DFT results

At the PBEsol (partly with r2SCAN force constants) + T-matrix and Boltzmann transport level, substitutional manganese on the gallium site in β-Ga2O3 (space group #12) (octahedral Ga site, charge +1, 3 unpaired electrons, no free-carrier scattering, 1e20 defects/cm³, averaged over directions) (remark: the same calculation in r2SCAN missed its lab check on dopants that give free carriers; the defect's scattering is probably a little low; leaves out scattering by the defect's spin or reorientation) shows a phonon thermal conductivity at 200 K of 26.4 W/mK, a phonon thermal conductivity at 400 K of 11.7 W/mK and a phonon thermal conductivity at 600 K of 7.65 W/mK.
According to r2SCAN + T-matrix and Boltzmann transport, a fluorine interstitial defect in 4H-SiC (4H polytype, charge +1, no free-carrier scattering, 1e20 defects/cm³, averaged over directions) (remark: this method missed its lab check on dopants that give free carriers; the defect's scattering is probably a little low; rough, as an atom is too loosely held to be harmonic) has a phonon thermal conductivity at 200 K of 429 W/mK, a phonon thermal conductivity at 400 K of 176 W/mK and a phonon thermal conductivity at 600 K of 115 W/mK.